Calculated properties

Within rev-vdW-DF2, the Al(CH2CHCH2)(C2H5)2 adsorbate on the Al/Co-terminated CoAl(110) facet (remark: a bond is so stretched that an adsorbate may be little more than its pieces) is found to have a d(Al_ads–Co_surf), shortest of 2.39 Å, a shortest bond from adsorbate Al to surface Al of 2.94 Å, a d(C_ads–Co_surf), shortest of 2.06 Å, a d_Al–C of the adsorbed species of 2.02 Å and a r_max(C–C), adsorbate-internal bonds of 1.53 Å.